r2SCAN+rVV10 predicts that the (113) surface of Y3Pd2Ag3 in Cmcm has a vacuum work function of 3.78 eV. DFT-PBEsol gives TbTa2Os2 (1 0 5) in I4/mmm, #139 a vacuum work function of 3.66 eV. DFT-r2SCAN gives the (100) surface of TiRhSn in F-43m a vacuum work function of 4.09 eV. DFT-r2SCAN predicts that Fe3Pt2 (1 0 3) in I4/mmm, #139 has a vacuum work function of 4.56 eV. DFT-r2SCAN gives YNi3Si2 (1 1 -3) in C2/m, #12 a vacuum work function of 4.27 eV. DFT-r2SCAN gives TaMo4Si3 (1 1 0) in I4/mcm, #140 a vacuum work function of 4.78 eV. DFT-r2SCAN gives PtIrO4 (1 1 0) in Cmmm, #65 a vacuum work function of 6.76 eV. In the lab, Cd (A3, P63/mmc) shows a work function of 4.1 eV. r2SCAN+rVV10 gives the (10-13) surface of hcp Cd in P63/mmc a vacuum work function of 4.10 eV. RPBE predicts that Mo3Te4 (2-1-13) in R-3, #148 has a vacuum work function of 4.97 eV. DFT-r2SCAN predicts that the (101) surface of Cr4Re in I4/m has a vacuum work function of 4.11 eV. DFT-r2SCAN predicts that the (103) surface of MnFeAl in P4/nmm has a vacuum work function of 4.64 eV. DFT-r2SCAN predicts that the (11-20) surface of Ni2Ga3 in P-3m1 (no spin) has a vacuum work function of 4.81 eV. r2SCAN+rVV10 predicts that LaSc2O4 (1 3 0) in Cmcm, #63 has a vacuum work function of 2.60 eV. DFT-r2SCAN gives YWC2 (0 0 1) in Pnma, #62 a vacuum work function of 4.40 eV. DFT-r2SCAN gives orthorhombic nickel germanide (1 1 1) (NSP calculation) a vacuum work function of 4.66 eV. DFT-r2SCAN gives LiPt2 (1 1 1) in Fd-3m, #227 a vacuum work function of 4.06 eV. DFT-r2SCAN gives Fe3AlSi2 (10-12) in P-3m1, #164 (NSP calculation) a vacuum work function of 4.83 eV. DFT-PBEsol predicts that TbDy2Pd (0 2 1) in Pnma, #62 has a vacuum work function of 3.27 eV. DFT-r2SCAN predicts that V3W4Mo4 (2 0 -1) in C2/m, #12 has a vacuum work function of 3.97 eV. RPBE predicts that the (111) surface of Pd3Ge2 in Cmcm has a vacuum work function of 4.41 eV. DFT-r2SCAN gives the (112) surface of Nd5Ni2Bi in I4/mcm a vacuum work function of 2.64 eV. DFT-r2SCAN predicts that Ti4Ni4Ge7 (4 1 1) in I4/mmm, #139 (NSP calculation) has a vacuum work function of 4.66 eV. r2SCAN+rVV10 predicts that the (101) surface of L10 PtZn in P4/mmm has a vacuum work function of 5.10 eV. DFT-r2SCAN predicts that the (110) surface of Rh2CdGa in P4/mmm has a vacuum work function of 4.61 eV.